DFT results

crystal & system & functional & remark & energy of the heaped or upright form relative to the flat-lying form [eV] \\
\hline
Zn_5/β-Mo$_{2}$N(001) (bare surface) & adsorption only, no surface reaction & r2SCAN+rVV10 & this method missed its lab check; the slab's magnetism may be an artefact & 1.43 \\